Computed values

Crystal, Symmetry, Theory, Remark, net magnetization [Bohr magnetons per atom]
monoclinic Hf2V2Si3, #14, DFT-r2SCAN, -, 0.0
Ba3Bi2O, Cmcm, r2SCAN+rVV10, -, 0.0
TlInUS3, Cmcm, r2SCAN+rVV10, the magnetic order is undecided, 0.0
orthorhombic ScTi10Pt2B18, #65, DFT-r2SCAN, -, 0.0
Heusler ScPt2Al, -, DFT-r2SCAN, -, 0.0
tetragonal Ra9Hg2Se9, #139, r2SCAN+rVV10, -, 0.0
trigonal YCu2InO4, #164, DFT-r2SCAN, -, 0.0
Ba2IrNbO6, Fm-3m, DFT-HSE06, -, 0.0
cubic LiCoGa2, #225, r2SCAN+rVV10, the magnetic order is undecided, 0.0
monoclinic MgRu4Ga11, #10, DFT-r2SCAN, -, 0.0
cubic Na3Ca12Bi4Se3Br9, #223, HSEsol, -, 0.0
triclinic LiHgZn3InS6, #1, DFT-r2SCAN, -, 0.0